Compound & Symmetry & Functional & Heat of formation [eV atom⁻¹] \\
\hline
Zn4YCa & F-43m & DFT (PBEsol) & -0.30 \\
Nb4GeC2Sb & P-6m2 & DFT (PBEsol) & -0.56 \\
Bi3PdZr2 & P-4m2 & r2SCAN meta-GGA & -0.39 \\
GaTi4C2S & P-6m2 & r2SCAN meta-GGA & -1.17 \\
Cu2Pt3Mo & P4/mmm & optB88-vdW & -0.24 \\
AuNaO2 & C2/m & r2SCAN meta-GGA & -0.93 \\
PbThRb2S4 & P2/m & MACE-MPA-0+D3(BJ) (machine-learned potential) & -1.51 \\
InCaO2Cl & C2/m & r2SCAN+D3(BJ)-ATM & -2.42 \\